FeHfTi2 [P4/mmm] was studied in DFT (r2SCAN), where its D(E) averaged from about 0.2 eV below to about 0.2 eV above EF equals 0.903 states/eV per atom and its Fermi velocity averaged over the Fermi surface equals 3.306 10⁵ m/s. AsCdClHg [P3m1] was studied in r²SCAN+rVV10, where its D(E) averaged from about 0.2 eV below to about 0.2 eV above EF equals 0.144 states/eV per atom. A free-standing 2D crystal of I2Sb was studied in DFT-PBE, where its D(E) averaged from about 0.2 eV below to about 0.2 eV above EF equals 0.541 states/eV per atom. Within DFT (r2SCAN), Al2Nb [I4/mmm] is found to have a D(E) averaged from about 0.2 eV below to about 0.2 eV above EF of 0.609 states/eV per atom and a Fermi velocity averaged over the Fermi surface of 5.234 10⁵ m/s. Within DFT-PBEsol, rock-salt CHf [Fm-3m] (+0.5% equibiaxial strain in (001)) is found to have a D(E) averaged from about 0.2 eV below to about 0.2 eV above EF of 0.144 states/eV per atom, a strain energy of 1.123 meV/atom and an average in-plane stress (σxx + σyy)/2 (tensile > 0) of 2.975 GPa. Within rSCAN, IrPdSi2 [Pmc2_1] is found to have a D(E) averaged from about 0.2 eV below to about 0.2 eV above EF of 0.187 states/eV per atom. N5Nb3Ta2 [C2/m] (under an applied pressure of 8 GPa) was studied in r²SCAN+rVV10, where its D(E) averaged from about 0.2 eV below to about 0.2 eV above EF equals 0.369 states/eV per atom. NiW [P4/mmm] was studied in DFT (r2SCAN), where its D(E) averaged from about 0.2 eV below to about 0.2 eV above EF equals 0.894 states/eV per atom and its Fermi velocity averaged over the Fermi surface equals 4.032 10⁵ m/s. C2NbTa [R-3m] ([11-20] axis strained uniaxially by +2%) was studied in DFT-PBE, where its D(E) averaged from about 0.2 eV below to about 0.2 eV above EF equals 0.344 states/eV per atom, its Fermi velocity averaged over the Fermi surface equals 7.400 10⁵ m/s, its strain energy equals 7.010 meV/atom and its σ (uniaxial, tension positive) equals 9.764 GPa. Within LAK, C4Nb2TaTi [P2/m] ([100] axis strained uniaxially by +4.5%) is found to have a D(E) averaged from about 0.2 eV below to about 0.2 eV above EF of 0.332 states/eV per atom. HfMo2N4Ti [Pmm2] was studied in DFT-PBEsol, where its D(E) averaged from about 0.2 eV below to about 0.2 eV above EF equals 0.285 states/eV per atom. CuO [P4_2/mmc] was studied in WC, where its D(E) averaged from about 0.2 eV below to about 0.2 eV above EF equals 0.562 states/eV per atom and its Fermi velocity averaged over the Fermi surface equals 2.939 10⁵ m/s. Si2CGe [Cm] (-2% biaxial strain in the (010) plane) was studied in DFT-PBEsol (remark: doubtful: the k-mesh, or the interpolation on it, may be too coarse), where its D(E) averaged from about 0.2 eV below to about 0.2 eV above EF equals 0.181 states/eV per atom. Within TPSS, SSeTa [P6_3mc] (keeping the ReSSe lattice) is found to have a D(E) averaged from about 0.2 eV below to about 0.2 eV above EF of 1.072 states/eV per atom. AuCd2CuPb2 [F222] ([001] axis strained uniaxially by +3%) was studied in DFT-PBE, where its D(E) averaged from about 0.2 eV below to about 0.2 eV above EF equals 0.361 states/eV per atom and its strain energy equals 2.196 meV/atom. Within DFT-PBEsol, rock-salt ZrN [Fm-3m] (+0.75% uniaxial strain along [001]) is found to have a D(E) averaged from about 0.2 eV below to about 0.2 eV above EF of 0.331 states/eV per atom, a Fermi velocity averaged over the Fermi surface of 10.21 10⁵ m/s, a strain energy of 1.043 meV/atom and a σ (uniaxial, tension positive) of 3.923 GPa.